crystal	symmetry	theory	mean Bader charge (Sc) [e]	mean Bader charge (Rh) [e]	mean Bader charge (Al) [e]
Sc2RhAl3	No. 194	r²SCAN	1.47	-3.74	0.27